Calculated properties

Task: estimate the PET-OMat-S (machine-learned potential) result for WMo6C7 in Cm.
Answer: ΔH_f -0.2 eV/atom

Task: estimate the DFT (LDA) result for Zr5CuPb3 in P63/mcm.
Answer: mean density of states in a window of roughly ±0.4 eV centred on E_F 0.789 states/eV per atom

Q: What does DFT-PBE give for monoclinic Ga3Al4PAs6 in Cm, #8?
A: The cell length a is 13.38 Å, the b-axis lattice constant is 4.036 Å, the c-axis length is 12.10 Å, the mass per unit volume is 4.077 g/cm3, the average nearest-neighbour interatomic distance is 2.455 Å and the lattice parameter β (conventional cell) is 95.74 deg.

Task: estimate the DFT-PBEsol result for rhombohedral Li2NbAsO6 in R3, #146.
Answer: ΔH_f -2.1 eV/atom

Task: estimate the SCAN result for trigonal ordered MgS0.5Se0.25Te0.25 in P3m1, #156.
Answer: electron effective mass 0.25 mₑ

Q: What does DFT (r2SCAN) give for HfZr4NbN6 in Cm (+3% biaxial strain in the (001) plane)?
A: The cell length a is 17.16 Å, the b-axis lattice constant is 3.310 Å, the c-axis length is 5.494 Å, the mass per unit volume is 8.138 g/cm3, the average nearest-neighbour interatomic distance is 2.239 Å and the shortest bond length from Nb to its first coordination sphere is 2.248 Å.

Q: What does DFT-PBE give for K4NaCl5 in C2/m (+1% biaxial strain in the (001) plane)?
A: The V/N is 31 Å³ per atom.

Task: estimate the PBE+D3 result for trigonal ordered ZnS0.5Se0.5 in P3m1, #156 (remark: doubtful: it includes the strain energy of another functional's geometry).
Answer: ΔH_f -0.8 eV/atom